First-principles data

Q: What does hybrid DFT (HSE06) give for AuIn16Nb15O48 (P1)?
A: The theoretical E_g is 0.00 eV.

Task: estimate the DFT (r2SCAN) result for Mg2WO5 (Cmcm).
Answer: self-trapped hole level depth 2.55 eV and E_ST (hole) 0.833 eV

Task: estimate the r2SCAN+rVV10 result for CaPd2P2 (I4/mmm).
Answer: ρ 6.35 g cm⁻³, formation energy ΔE_cp relative to the most competing phases -13 meV atom⁻¹, cohesion energy 4.57 eV per atom and D(E_F) 0.35 per eV per atom

Task: estimate the r2SCAN+U result for Fe9Ti7O24 (P1).
Answer: atomic volume 10.5 Å³/atom

Task: estimate the the study of adsorption in BEEF-vdW (on RPBE's structures) result for the (130) surface of HfIrCu (Cmcm).
Answer: BEEF-vdW ensemble uncertainty in the H adsorption energy 0.09 eV

Q: What does DFT (r2SCAN) give for Rb24Pb7RuF48 (P-1)?
A: The shear modulus μ is 11 GPa and the elastic modulus (E) is 28 GPa.

Q: What does DFT (r2SCAN) give for Nb4V2Si5 (Ibam)?
A: The E_form is -0.68 eV per atom.

Task: estimate the DFT (r2SCAN) result for a (01-12) slab of Ba3Lu4O9 (R32).
Answer: surface energy σ 0.95 J/m²